Ti2ZrVO8 (space group C222) | DFT-PBE (remark: doubtful: the cell and its end members may not have kept one structure) | mixing enthalpy with respect to I-4m2 TiVO4 and I-4m2 TiZrO4 23.29 meV/atom
AgSe (110) (space group F-43m, cubic), 12.4 Å thick | DFT-PBEsol | E_vac − EF 5.87 eV
Ba (space group Im-3m) | WC | DOS within ~0.4 eV of EF 1.401 states/eV per atom
AsIn, (110)-oriented film, thickness ~9 Å, Sb replacing the outermost As atoms | DFT-PBEsol | CBM depth below vacuum 3.87 eV